Computed values

compound  space group  system  functional  remark  result
a-In–Ga–Zn–O with cation ratio In:Ga:Zn = 2:3:1  -  O atom (bonded to 3 In and 1 Zn; 3.48 Å from the defect) at interstitial H (charge -1; as H on metal; nearest metals In at 1.8 Å, Zn at 1.9 Å, Ga at 2.3 Å, In at 2.6 Å and In at 3.5 Å)  DFT (r2SCAN)  not checked against measurements; a learned potential made the glass; usually not the lowest form at this charge; includes a lasting rearrangement of the glass; without the cell's charged background, about 0.2 eV higher per unit of positive charge; with the core hole its sign may differ  O 1s binding energy shift in the initial-state approximation, relative to the O mean in the pristine film -0.08 eV; O 1s binding energy shift in the initial-state approximation, relative to the same atom without the defect -0.41 eV
indium(III) phosphide (InP)  -  phosphorus–phosphorus complex (P_In–P_In), in its lowest form at each charge  hybrid DFT (HSE06)  -  relaxation volume (charge state -2, electron reservoir at the VBM) -11.0 Å3; V_rel (q = -2, EF = CBM) -39.4 Å3; lower bound over defect orientations of the formation energy change per unit tensile biaxial strain in the (001) plane, charge -2, Fermi level at VBM -34 meV/%; (dE_f/dε_∥)_max over orientations, (001) biaxial strain, tension positive, q = -2, EF = E_VBM 190 meV/%; rate of change of the formation energy with uniaxial-stress tensile strain along [110], q = -2, Fermi energy at the valence band edge, lowest value over orientations -37 meV/%; maximum strain derivative of the defect formation energy over orientations, uniaxial tension along [110], charge state -2, Fermi level at the VBM 119 meV/%
AlN(0001), with three F for every four top Al atoms  -  surface Al atom (bonded to 3 N, and to F of the adsorbate; 4.4 Å below the adsorbate-free surface's top heavy atom) beside reacted CF2 (split into C (on Al and N) and 2 × F (on Al)), coverage 1.00 per nm²  HSE06 ΔSCF on r²SCAN+rVV10 geometries  its lab check passed, but had no case like this; the slab has an unscreened polarization field; the slab's own field lowers the top's lines by roughly 0.55 eV against the substrate's; other products may be lower  binding energy offset of the aluminum 2p3/2 photoemission peak from the substrate's own peak 0.72 eV
rhodium aluminide (RhAl)  Pm3̄m, No. 221  vacancy-mediated migration of gallium, on Rh's site, paired with a vacancy of Rh  DFT (r2SCAN)  this method missed its lab check; an upper bound  Ea for diffusion at constant cv 3.30 eV
chlorinated α-Al₂O₃(0001) (5.1 nm⁻² terminal Cl, 5.1 nm⁻² μ-OH)  -  reaction O-H* + Ta(NMe2)5 → O-Ta(NMe2)4* + HNMe2 (first ligand exchange), 1.37 nm² cell  r²SCAN+rVV10  other bonds change too  change in zero-point energy from the separated reactants to the separated products 0.03 eV
Rh(CH₂CHCH₂)(CO)₂* → Rh(CH₂CHCH)(CO)₂* + H* on Rh(211) already carrying 7.5 × 10¹⁴ O adatoms/cm²  -  1.07 nm² cell  RPBE//rev-vdW-DF2  the layer rearranges into a higher form than its reference, and a lower one may exist; it binds differently on the clean surface  ΔΔE_TS (covered − clean, each vs. gas phase) 2.31 eV
4H-SiC(0001̄) with a full H monolayer on the surface C atoms, after 6.1 nm⁻² of the H have been replaced by F  -  0.98 nm² cell  HSE06//r²SCAN+rVV10  a rebuilt layer, which a real surface needn't reach; on the hexagonally stacked one of this polytype's two terraces; r2SCAN+rVV10 missed its lab check on level shifts  shift of the vacuum level from the unmodified surface, relative to the potential deep in the slab 2.36 eV
Ni atom inserted into amorphous SnO₂  -  charge +2, mean over cells' lowest sites  DFT (r2SCAN)  a learned potential made the glass; charge or spin leaves the guest in some cells  Bader charge on the Ni atom 1.37 e; total magnetisation 2 μB